DFT results

Q: What does PBE0 give for the O_i–S_O pair in monoclinic HfO2 (P2_1/c) (remark: S_O–O_i(+4) has rearranged away from the named sites)?
A: The binding energy (positive if they attract) (S_O(+4) + O_i(0) → S_O–O_i(+4)) is 3.63 eV.